Calculated properties

Task: estimate the r2SCAN+rVV10 result for tetragonal Cu$_2$CdSiSe$_4$ (I-42m, no. 121).
Answer: volume per atom 22 Å^3/atom

Task: estimate the r2SCAN+rVV10 result for orthorhombic Sr$_6$Bi$_3$O (strontium bismuth oxide) (Cmc2$_1$, no. 36).
Answer: density 4.96 g/cm3, decomposition energy ΔE$_d$ (compound minus competing phases) 147 meV/atom, crystal binding energy relative to isolated atoms 3.58 eV per atom and electronic density of states at the Fermi level N(E$_F$) 0.40 per eV per atom

Q: What does PBEsol give for a (001) slab of monoclinic Nb$_2$Cr$_2$C$_3$ (niobium chromium carbide) (C2/m, no. 12) (ISPIN = 1)?
A: The electron work function is 4.4 eV.

Task: estimate the r2SCAN result for Au2ZnAl (Fm-3m).
Answer: magnetization M 0.0 μB/atom

Task: estimate the r2SCAN+rVV10 result for triclinic Ba$_3$Sb$_2$S$_7$ (P1, no. 1).
Answer: K$_0$ 32 GPa

Q: What does the study of adsorption in HSE06+D4 (starting from r2SCAN's structures) give for a (01-12) slab of rhombohedral Cs$_2$GeTe$_3$O$_{12}$ (R-3m, no. 166) (slab: large)?
A: The ΔE$_{ads}$(OH) at the HSE06-D4 level is 0.555 eV.

Q: What does band alignment in G0W0 (on r2SCAN's bands) give for a (010) slab of wurtzite-derived magnesium germanium nitride (atoms: as cut, against: GaN)?
A: The electron injection barrier from GaN (G0W0) is 1.08 eV, the E$_v$(GaN) − E$_v$ at the G0W0 level is 0.06 eV and the minimum carrier injection barrier from GaN in G0W0 is 0.06 eV.

Q: What does r2SCAN+rVV10 give for orthorhombic La-Mg-Ga compound LaMg$_5$Ga$_2$ (Amm2, no. 38)?
A: The calculated band gap E$_g$ is 0.0 eV.

Task: estimate the HSE06 result for rhombohedral Mg$_2$ScCr$_3$S$_8$ (magnesium scandium chromium sulfide) (R-3m, no. 166).
Answer: calculated band gap E$_g$ 2.6 eV

Q: What does HSE06 give for ReP3 (Pnma)?
A: The calculated minimum direct band gap is 0.55 eV and the calculated band gap with SOC is 0.39 eV.

Q: What does the study of adsorption in HSE06 (starting from r2SCAN's structures) give for a (0001) slab of hexagonal ScNi$_2$Ge (scandium nickel germanide) (P6$_3$/mmc, no. 194)?
A: The E$_{ads}$(O) from HSE06 is -2.733 eV.

Task: estimate the the study of a molecule's splitting in DFT (r2SCAN, on a path from the gas that only a learned potential relaxed) result for a (010) slab of orthorhombic Ti$_5$Sb$_3$ (titanium antimonide) (Pnma, no. 62) (remark: on (010)).
Answer: kinetic barrier to dissociative adsorption of H$_2$ gas with the r2SCAN meta-GGA 0 eV

Task: estimate the r2SCAN result for triclinic Pr-Mn-Co compound Pr$_2$Mn$_4$Co$_{13}$ (P1, no. 1) (ISPIN = 1).
Answer: density 9.03 g/cm3 and electronic density of states at the Fermi level N(E$_F$) 1.688 per eV per atom

Task: estimate the r2SCAN+rVV10 result for Ti3InB (Pm-3m).
Answer: ΔE$_f$ -0.5 eV per atom

Q: What does a learned potential, on slabs that it relaxed and DFT didn't give for orthorhombic La$_3$GaO$_6$ (lanthanum gallium oxide) (Cmc2$_1$, no. 36)?
A: The weighted surface energy ⟨γ⟩ from the Wulff construction (slabs optimised with an ML potential, not with DFT) is 1.18 J m-2, the relative area of the predominant {hkl} family on the equilibrium crystal shape (ECS), from MLIP-optimized slabs without DFT reoptimization is 46 %, the Wulff shape flatness (MLIP-relaxed slabs, no DFT relaxation) is 1.14, the Wulff shape elongation (MLIP-relaxed slabs, no DFT relaxation) is 1.139 and the Wulff shape sphericity (MLIP-relaxed slabs, no DFT relaxation) is 0.92.

Task: estimate the HSE06 result for monoclinic In$_3$AlN$_4$ (indium aluminum nitride) (Cm, no. 8).
Answer: calculated minimum direct band gap 1.41 eV

Q: What does r2SCAN give for trigonal SmHf$_2$N$_3$ (samarium hafnium nitride) (P-3m1, no. 164)?
A: The K$_0$ is 227 GPa.

Q: What does r2SCAN+U+rVV10 give for cubic BaSrNiWO$_6$ (F-43m, no. 216)?
A: The G is 84 GPa and the Young's modulus is 214 GPa.

Task: estimate the r2SCAN+rVV10 result for SrPd2Zn2 (I4/mmm).
Answer: density 7.39 g/cm3, decomposition energy ΔE$_d$ (compound minus competing phases) 21 meV/atom, crystal binding energy relative to isolated atoms 3.41 eV per atom and electronic density of states at the Fermi level N(E$_F$) 0.33 per eV per atom

Q: What does r2SCAN+rVV10 give for MnHf3S8 (R-3m)?
A: The volume per atom is 22 Å^3/atom.

Q: What does r2SCAN give for a (100) slab of monoclinic YAlSe$_3$ (yttrium aluminum selenide) (P2$_1$/c, no. 14)?
A: The surface energy is 0.2 J m-2.

Task: estimate the HSE06, as a correction to r2SCAN+U+rVV10 result for the (111) surface of MgMo2O4 (Fd-3m) (remark: about 1.5 eV more on a face of like energy).
Answer: ionization energy (HSE06) 3.54 eV and electron affinity (EA) from the HSE06 hybrid functional 0.86 eV

Q: What does r2SCAN+rVV10 give for the (0001) surface of Ho6OsO12 (R-3) (remark: 4f levels left out)?
A: The CBM depth below vacuum (semi-local functional) is 4.80 eV and the ionization energy (IE) calculated with a semilocal XC functional is 4.99 eV.

Task: estimate the r2SCAN+rVV10 result for Bi3SbTe6 (R-3m).
Answer: density 7.29 g/cm3, decomposition energy ΔE$_d$ (compound minus competing phases) 1 meV/atom and crystal binding energy relative to isolated atoms 2.78 eV per atom

Task: estimate the RPA, on RPBE's structures result for a (001) slab of orthorhombic Zr-Sn compound ZrSn$_2$ (Fddd, no. 70) (sites: 2).
Answer: CO adsorption energy (RPA) -0.90 eV

Q: What does the study of adsorption in HSE06+D4 (starting from r2SCAN's structures) give for a (3-2-12) slab of rhombohedral Ti$_6$GaC (titanium gallium carbide) (R-3, no. 148)?
A: The HSE06+D4 adsorption energy of hydrogen is -1.15 eV, the HSE06+D4 adsorption energy of sulfur is -4.28 eV and the E$_{ads}$(H) − E$_{ads}$(S) (HSE06+D4) is 3.13 eV.

Task: estimate the HSE06 result for Ag2CdZn3Ga2S8 (P1).
Answer: calculated minimum direct band gap 2.66 eV and calculated band gap with SOC 2.66 eV

Task: estimate the r2SCAN+U result for a (100) slab of tetragonal strontium nickel molybdate (Sr$_2$NiMoO$_6$) (I4/m, no. 87).
Answer: ionization potential 5.9 eV

Task: estimate the HSE06 result for tetragonal magnesium germanium phosphide (MgGeP$_2$) (I-42d, no. 122).
Answer: lowest E$_f$ (antisite pair) 1.58 eV

Task: estimate the r2SCAN+D4 result for trigonal Hf$_3$Se$_5$ (hafnium selenide) (P31m, no. 157).
Answer: density 6.97 g/cm3, decomposition energy ΔE$_d$ (compound minus competing phases) 260 meV/atom and electronic density of states at the Fermi level N(E$_F$) 0.46 per eV per atom

Task: estimate the r2SCAN result for trigonal Cd$_5$Se$_4$S (P3m1, no. 156).
Answer: ΔE$_f$ -0.8 eV per atom

Q: What does HSE06 give for monoclinic SrY$_2$Te$_4$ (strontium yttrium telluride) (P2/m, no. 10)?
A: The calculated minimum direct band gap is 1.33 eV and the calculated band gap with SOC is 1.04 eV.